DFT results

We ran DFT (r2SCAN) on Y3Mg3Pd2Au (space group P-62m) and found that its zz component of the Pd electric-field-gradient tensor in its principal axis system is 6.57 ×10²¹ V/m², its quadrupole asymmetry parameter for palladium is 0.00, its magnitude of e²qQ/h at the Pd site is 105 MHz and its highest pure quadrupole resonance frequency of palladium is 31.5 MHz.

We ran r²SCAN shifted to the HSE06 gap on Zn₃BeO₄ (space group Pmn2₁) and found that its RI (long-wavelength limit) is 1.86, its optical permittivity ε_opt is 3.48, its real refractive index (589 nm) is 1.91, its static electronic birefringence is 0.014, its Δn at 589 nm is 0.014 and its Abbe no. is 27.

We ran DFT (r2SCAN) on CeReH₉ (space group P6₃/mmc) and found that its Ce local moment is 1.28 Bohr magnetons and its Re local moment is 0.12 Bohr magnetons.

We ran DFT (r2SCAN) on SrSc₂F₈ (space group C2/m) and found that its mean net atomic charge of Sr from Bader analysis is 1.76 e, its mean net atomic charge of Sc from Bader analysis is 2.28 e and its mean net atomic charge of F from Bader analysis is -0.79 e.

We ran r²SCAN with spin–orbit coupling on NaNb₃Te₄O₁₆ (space group P2₁/m) and found that its valence-band spin splitting Δv is 0.00 meV, its VB spin-splitting coefficient α is 0.00 eV Å, its conduction-band spin splitting Δc is 0.00 meV and its SOC-induced spin-splitting parameter α (conduction band) is 0.00 eV Å.

We ran DFT (r2SCAN) on HfRuP (space group Pnma) and found that its plasma frequency is 2.82 eV, its rms electron group velocity at EF is 2.74 ×10⁵ m/s, its interconnect figure of merit ρλ is 18.2 ×10⁻¹⁶ Ω m², its minimum plasma frequency is 2.60 eV, its maximum plasma frequency is 3.14 eV and its resistivity scaling figure of merit ρλ for the best axis is 15.5 ×10⁻¹⁶ Ω m².

When Ru-99 Mossbauer data on Ba₂PrRuO₆ (space group C2/m) is calculated with DFT (r2SCAN), the Ru isomer shift δ (vs. Ru metal) is 0.09 mm/s, the eQV_zz(Ru) is 0.02 mm/s, the zz component of the Ru electric-field-gradient tensor in its principal axis system is 0.27 ×10²¹ V/m² and the quadrupole asymmetry parameter for ruthenium is 0.27.

We ran r²SCAN+rVV10 on Ba₂MgS₃ (space group Pnma) and found that its mean net atomic charge of Ba from Bader analysis is 1.48 e, its mean net atomic charge of Mg from Bader analysis is 1.65 e and its mean net atomic charge of S from Bader analysis is -1.54 e.

When La₄Ru₂Ag (space group P1) is calculated with DFT (r2SCAN), the Bader volume averaged over La sites is 27.0 Å3, the Bader volume averaged over Ru sites is 28.4 Å3 and the Bader volume averaged over Ag sites is 32.0 Å3.

When Hf₂CuAl₃ (space group Cm) is calculated with DFT (r2SCAN), the electron occupation of the 5d subshell per hafnium atom is 3.2, the normalized first moment of the occupied Hf 5d projected density of states about EF is -2.23 eV, the electron occupation of the 3d subshell per copper atom is 9.7, the normalized first moment of the occupied Cu 3d projected density of states about EF is -3.65 eV, the electron occupation of the 3p subshell per aluminum atom is 2.4 and the normalized first moment of the occupied Al 3p projected density of states about EF is -3.30 eV.

When Ag₄PbCl₆ (space group Cm) is calculated with r²SCAN+rVV10, the Bader volume averaged over Ag sites is 19.3 Å3, the Bader volume averaged over Pb sites is 23.9 Å3 and the Bader volume averaged over Cl sites is 25.2 Å3.

When Li₅AmO₅ (space group C2/m) is calculated with DFT (r2SCAN), the Bader volume averaged over Li sites is 3.3 Å3, the Bader volume averaged over Am sites is 14.0 Å3 and the Bader volume averaged over O sites is 17.4 Å3.

We ran DFT (r2SCAN) on Ta2Se3 (space group P21/m) and found that its Ta 5d PDOS at EF (states/eV/Ta atom) is 0.73 and its Se 4p PDOS at EF (states/eV/Se atom) is 0.12.

When SrCaMgF6 (space group P-31c) is calculated with DFT (r2SCAN), the electron density-of-states effective mass is 0.57 m0, the effective conduction band density of states (300 K) is 1.1e+19 per cm³, the gap to the next-higher conduction band is 1.43 eV, the hole effective mass mh* is 18 m0, the density of states effective mass of holes is 32 m0 and the effective density of states in the valence band at 300 K is 4.5e+21 per cm³.

We ran DFT (r2SCAN) on Ni₈GeAs₂ (space group C2/m) and found that its zz component of the Ge electric-field-gradient tensor in its principal axis system is -6.38 ×10²¹ V/m², its quadrupole asymmetry parameter for germanium is 0.48, its magnitude of e²qQ/h at the Ge site is 30.3 MHz, its highest pure quadrupole resonance frequency of germanium is 4.95 MHz, its zz component of the As electric-field-gradient tensor in its principal axis system is -3.45 ×10²¹ V/m² and its quadrupole asymmetry parameter for arsenic is 0.84.

We ran DFT (r2SCAN) on La2Pt4AuAl3 (space group P-4m2) and found that its bare Drude plasma energy is 3.81 eV, its unscreened plasma energy (minimum over polarisation directions) is 3.11 eV, its lowest plasmon excitation energy is 13.08 eV, its −Re(ε)/Im(ε) at a wavelength of 633 nm is 0.38, its αs (opaque sample) is 39 % and its VLT (10 nm film) is 36 %.

When K2Sn2Ge2O7 (space group P-3m1) is calculated with DFT (r2SCAN), the zz component of the Ge electric-field-gradient tensor in its principal axis system is 7.74 ×10²¹ V/m², the quadrupole asymmetry parameter for germanium is 0.00, the magnitude of e²qQ/h at the Ge site is 36.7 MHz and the highest pure quadrupole resonance frequency of germanium is 6.11 MHz.

We ran r²SCAN+rVV10 on C₁₃H₈BBr₉N₆Pd (space group P-1) and found that its electron occupation of the 2p subshell per nitrogen atom is 3.3, its mean energy of the filled nitrogen 2p states measured from the valence band edge is -5.50 eV, its electron occupation of the 1s subshell per hydrogen atom is 0.7, its mean energy of the filled hydrogen 1s states measured from the valence band edge is -5.09 eV, its electron occupation of the 4p subshell per bromine atom is 5.0 and its mean energy of the filled bromine 4p states measured from the valence band edge is -3.02 eV.

We ran DFT (r2SCAN) on coldwellite (Pd₃Ag₂S) and found that its ε′(633 nm) is 4.7 and its imaginary part of the dielectric constant at a wavelength of 633 nm is 12.

We ran r²SCAN+rVV10 on BaThBr₆ (space group Pmma) and found that its mean atomic volume is 31.0 Å3/atom.

When Cs₂BaThS₄ (space group P2/m) is calculated with r²SCAN+rVV10, the stiffness matrix element C46 is 7.4 GPa.

When Sr₂Pt₅Ge₄ (space group Fmmm) is calculated with DFT (r2SCAN), the N(EF) including spin-orbit coupling is 0.45 per eV per atom.

As measured, CdF2 (Fm-3m) has a refractive index of 1.56 (C1 (fluorite), at 589 nm) and an electronic permittivity of 2.4 (fluorite). We ran r²SCAN shifted to the HSE06 gap on fluorite CdF2 (space group Fm-3m) and found that its RI (long-wavelength limit) is 1.59, its optical permittivity ε_opt is 2.52, its real refractive index (589 nm) is 1.60, its Abbe no. is 66, its absorption threshold for vertical transitions at α = 1 μm⁻¹ is 5.98 eV and its calculated absorption edge offset above Eg is 0.78 eV.

We ran DFT (r2SCAN) on V₇W₆ (space group R-3m) and found that its interband imaginary permittivity ε″ at 0.5 eV is 88, its interband imaginary permittivity ε″ at 0.75 eV is 50, its interband imaginary permittivity ε″ at 1 eV is 46, its interband imaginary permittivity ε″ at 1.25 eV is 37, its interband imaginary permittivity ε″ at 1.5 eV is 33 and its interband imaginary permittivity ε″ at 2 eV is 32.

We ran DFT (r2SCAN) on Fe2CuAl (space group F-43m) and found that its plasma frequency is 6.76 eV, its rms electron group velocity at EF is 6.70 ×10⁵ m/s, its interconnect figure of merit ρλ is 8.77 ×10⁻¹⁶ Ω m² and its current spin polarisation P is 69 %.

When ordered LiMg₀.₅Hg₂Cd₀.₅ (space group R-3m) is calculated with DFT (r2SCAN), the N(EF) including spin-orbit coupling is 0.26 per eV per atom.

We ran r²SCAN with spin–orbit coupling on SrFe₂Al₉ (space group P6/mmm) and found that its magnetocrystalline anisotropy coefficient is 0.068 MJ/m³ and its E_MAE is 0.045 meV per magnetic atom.

When L12 Mn3Ge (space group Pm-3m) is calculated with DFT (r2SCAN), the Bader volume averaged over Mn sites is 12.5 Å3 and the Bader volume averaged over Ge sites is 17.8 Å3.

We ran r²SCAN+U on gadolinium ferroborate (space group R32) and found that its electron density-of-states effective mass is 20 m0, its effective conduction band density of states (300 K) is 2.3e+21 per cm³, its energy difference from the first conduction band to the next with the same spin is 0.00 eV, its hole effective mass mh* is 3.4 m0, its density of states effective mass of holes is 3.4 m0 and its effective density of states in the valence band at 300 K is 1.5e+20 per cm³.

We ran r²SCAN+rVV10 on ordered YTe₀.₅S₀.₅ (space group R-3m) and found that its E_f is -1.95 eV/atom.

We ran DFT (r2SCAN) on V₅RhPt₄ (space group P4/mmm) and found that its largest sphere-integrated spin magnetic moment is 1.12 Bohr magnetons.

When La₆AsSe₂S₃ (space group C2/m) is calculated with r²SCAN+rVV10, the G is 42.6 GPa, the Young's modulus is 109 GPa, the Poisson's ratio (μ) is 0.28, the ρ is 5.99 g cm⁻³, the bulk modulus B is 80.5 GPa and the elastic anisotropy (universal index) is 2.1.